Calculated properties

r2SCAN predicts that tetragonal Zn3Ni4Fe (P4/mmm) has a mean energy of a set of vacancies of 1.18 eV.
r2SCAN gives orthorhombic YGeSi (Cmcm) a mean energy of a set of vacancies of 1.78 eV.
r2SCAN gives tetragonal Sn2MgY (I-42m) a mean energy of a set of vacancies of 1.11 eV.
r2SCAN predicts that LaNi2GeSb (P4/nmm) has a mean energy of a set of vacancies of 1.49 eV.
r2SCAN gives hexagonal CoTc3 (P63/mmc) a mean energy of a set of vacancies of 2.73 eV.
r2SCAN gives Fe2CuGe2 (Pmma) a mean energy of a set of vacancies of 1.18 eV.
r2SCAN predicts that monoclinic InAg3Sr2 (Cm) has a mean energy of a set of vacancies of 1.02 eV.
PBEsol gives MnP-type NiGe a mean energy of a set of vacancies of 1.33 eV.